Formula, Space group, Theory, Result
HfTiO4, P21/m, PET-OMat-S (machine-learned potential), cell volume per atom 11.0 Å³/atom
Zn2InAl3O8, R-3m, DFT (PBEsol), E_f -2.40 eV/atom